Computed values

Compound  Case  Theory  Remark  Result
amorphous SiO$_2$ with 1.4 × 10¹⁴ free OH groups/cm²  etch step (*O)3Si(OH) + HCl(g) → (*O)2SiCl(OH) + *OH (HCl breaking the Si-O back bond), four-coordinate Si site, Si-O = 1.62/1.64/1.64/1.66 Å in the initial state, 1.66 Å bond dissociates, 1.45 nm² periodic cell  HSE06-D3(BJ)//r2SCAN+rVV10  one patch of a glass that a learned potential made; one site of one small amorphous model; other bonds change too; the surface is metastable, as it has a lower form  theoretical HOMO–LUMO gap of the thin slab at the transition state, including surface states 6.03 eV; theoretical HOMO–LUMO gap of the thin slab with the reaction products adsorbed, including surface states 7.02 eV
Cl-passivated Si(111)  reaction Si2H6(g) + Cl* → SiH3* + SiH3Cl(g) (exchange with a surface group; the two bonds swap partners) at a surface Si atom, calculated in a cell of 1.15 square nanometers  HSE06-D3(BJ)//r2SCAN+rVV10  its k-points omit Γ, so the gap may be too wide  theoretical thin-slab band gap with surface states for the starting surface 1.62 eV; highest occupied orbital energy E$_{HOMO}$ of the unreacted slab (vacuum level at zero) -6.25 eV; energy of the slab's lowest unoccupied state relative to the vacuum level before reaction -4.63 eV; theoretical thin-slab band gap including surface states after the reaction and removal of any gaseous product 1.63 eV; position of the slab's highest filled level on the vacuum scale following the reaction and release of any volatile product -6.15 eV; vacuum-referenced LUMO level of the slab after the step and desorption of any gaseous product -4.52 eV
β-Si$_3$N$_4$(0001) functionalized with 6.0 NH$_2$ and 6.0 NH per square nanometer  reaction N-H* + SiH2(NEt2)2 → N-SiH(NEt2)2* + H2 (first ligand exchange), calculated in a cell of 1.50 square nanometers  HSE06-D3(BJ)//r2SCAN+rVV10  -  theoretical thin-slab band gap with surface states for the starting surface 4.14 eV; highest occupied orbital energy E$_{HOMO}$ of the unreacted slab (vacuum level at zero) -4.87 eV; energy of the slab's lowest unoccupied state relative to the vacuum level before reaction -0.73 eV; theoretical HOMO–LUMO gap of the thin slab at the TS (including surface states) 4.34 eV; theoretical thin-slab band gap including surface states after the reaction and removal of any gaseous product 4.16 eV; position of the slab's highest filled level on the vacuum scale following the reaction and release of any volatile product -4.94 eV